According to DFT-PBEsol, MgScZnPt in P4mm (remark: without LO-TO splitting) has a maximum zone-center phonon frequency (no LO-TO splitting) of 282 cm-1.
At the CHGNet 0.3.0 (machine-learned potential) level, Na2Rh in Fm-3m (remark: without LO-TO splitting) shows a maximum zone-center phonon frequency (no LO-TO splitting) of 163 cm-1.
According to PET-OMAD-S (machine-learned potential), Sc3AlPb in Pm-3m (remark: without LO-TO splitting) has a maximum zone-center phonon frequency (no LO-TO splitting) of 448 cm-1.
According to DFT-PBEsol, Ta3Nb4 in I4/mmm (-2.4% biaxial strain in the (001) plane) (remark: without LO-TO splitting) has a maximum zone-center phonon frequency (no LO-TO splitting) of 212 cm-1.
According to DFT-PBEsol, ordered LuTa0.5Nb0.5Se4 in C2 (remark: without LO-TO splitting) has a maximum zone-center phonon frequency (no LO-TO splitting) of 275 cm-1.
According to hybrid DFT (HSE06), Ag2CdGeS4 in I-42m (uniaxially strained by +2% along [100]) (remark: without LO-TO splitting) has a maximum zone-center phonon frequency (no LO-TO splitting) of 378 cm-1.
According to rVV10, ordered Mg0.5Zn0.5PbBr4 in C2/m (uniaxially strained by -4.5% along [010]) (remark: without LO-TO splitting) has a maximum zone-center phonon frequency (no LO-TO splitting) of 230 cm-1.
According to PET-OMAD-S (machine-learned potential), TiAgZnIn in P4mm (remark: without LO-TO splitting) has a maximum zone-center phonon frequency (no LO-TO splitting) of 226 cm-1.
At the DFT-PBEsol level, KNa2AuS2 in Pnnm (remark: without LO-TO splitting) shows a maximum zone-center phonon frequency (no LO-TO splitting) of 376 cm-1.
According to Stillinger-Weber (force field), ordered ZnS0.25Se0.75 in P3m1 (at 1.5 gigapascals) (remark: without LO-TO splitting) has a maximum zone-center phonon frequency (no LO-TO splitting) of 448 cm-1.
According to DFT-PBEsol, Na2LaTlI6 in R3 (at 2 gigapascals) (remark: without LO-TO splitting) has a maximum zone-center phonon frequency (no LO-TO splitting) of 177 cm-1.
According to DFT-PBEsol, ordered CaAuAs0.25P0.75 in Imm2 (remark: without LO-TO splitting) has a maximum zone-center phonon frequency (no LO-TO splitting) of 320 cm-1.
At the DFT-PBEsol level, CaLa2InS in P4/mmm (remark: without LO-TO splitting) shows a maximum zone-center phonon frequency (no LO-TO splitting) of 402 cm-1.
At the DFT-PBEsol level, B3As2Sb in P3m1 (-1.5% (10-10) biaxial strain) (remark: without LO-TO splitting) shows a maximum zone-center phonon frequency (no LO-TO splitting) of 719 cm-1.
At the hybrid DFT (HSE06) level, GaAl3BAs5 in R3m (+0.75% biaxial strain in the (0001) plane) (remark: without LO-TO splitting) shows a maximum zone-center phonon frequency (no LO-TO splitting) of 647 cm-1.
At the DFT (r2SCAN) level, NiAg3 in Pmmm (remark: without LO-TO splitting) shows a maximum zone-center phonon frequency (no LO-TO splitting) of 202 cm-1.
At the PET-OMAD-S (machine-learned potential) level, MgZn2Se3 in Imm2 (remark: without LO-TO splitting) shows a maximum zone-center phonon frequency (no LO-TO splitting) of 290 cm-1.
According to MACE-MPA-0 (machine-learned potential), Ba2Au2Sn in Immm (remark: without LO-TO splitting) has a maximum zone-center phonon frequency (no LO-TO splitting) of 86 cm-1.
At the SevenNet-0 (machine-learned potential) level, Hf2SnAs3 in P-4m2 (remark: without LO-TO splitting) shows a maximum zone-center phonon frequency (no LO-TO splitting) of 200 cm-1.
At the DFT (r2SCAN) level, PbMg3TeSSe2 in Cm (remark: without LO-TO splitting) shows a maximum zone-center phonon frequency (no LO-TO splitting) of 323 cm-1.
At the MACE-MPA-0 (machine-learned potential) level, ordered SnZnS0.5Se1.5 in R3m (remark: without LO-TO splitting) shows a maximum zone-center phonon frequency (no LO-TO splitting) of 239 cm-1.
At the hybrid DFT (HSE06) level, B3 MgSe (+0.75% (111) biaxial strain) (remark: without LO-TO splitting) shows a maximum zone-center phonon frequency (no LO-TO splitting) of 269 cm-1.
At the DFT (r2SCAN) level, SrOF in C2/m (remark: without LO-TO splitting) shows a maximum zone-center phonon frequency (no LO-TO splitting) of 878 cm-1.
According to PET-MAD-S 1.6 (machine-learned potential), ordered K0.25Rb0.75HPo in Imm2 (remark: without LO-TO splitting) has a maximum zone-center phonon frequency (no LO-TO splitting) of 4314 cm-1.